DFT results

| formula | symmetry | system | functional | result |
|---|---|---|---|---|
| ReSnTeS2Se | Cm | -3% biaxial strain in the (010) plane | vdW-DF | electronic DOS in a window of about ±0.4 eV centered on the Fermi energy 0.407 states/eV per atom |
| ZrMo₃S₂Te₆ | P3m1, No. 156 | lattice parameters set to TiMo₃S₂Te₆ values | r2SCAN+rVV10 | electronic DOS in a window of about ±0.4 eV centered on the Fermi energy 0.359 states/eV per atom |
| Sc5Sn3 | P63/mcm | - | WC | electronic DOS in a window of about ±0.4 eV centered on the Fermi energy 0.794 states/eV per atom |
| Zr₄S₂Se₅Te | P3m1, No. 156 | - | sX-LDA | electronic DOS in a window of about ±0.4 eV centered on the Fermi energy 0.174 states/eV per atom |
| W6Os7 | R-3m | on the lattice of W6Fe7 | HSEsol | electronic DOS in a window of about ±0.4 eV centered on the Fermi energy 0.519 states/eV per atom |
| V6ON5 | I4/mmm | - | GGA-PBEsol | electronic DOS in a window of about ±0.4 eV centered on the Fermi energy 0.752 states/eV per atom |
| MnPd₃Ni₁₂ | P4/mmm, No. 123 | - | WC | electronic DOS in a window of about ±0.4 eV centered on the Fermi energy 1.447 states/eV per atom; spin polarisation near the Fermi level -45.44 %; maximum spin magnetic moment on a single atom 3.164 μ_B |
| CoPtNi₃Al₅ | I4mm, No. 107 | biaxial ε_∥ = +1.5%, (001) plane | GGA-PBEsol | electronic DOS in a window of about ±0.4 eV centered on the Fermi energy 0.518 states/eV per atom; strain energy per atom 1.458 meV per atom; average in-plane stress (σ_xx + σ_yy)/2 (tensile > 0) 1.193 GPa |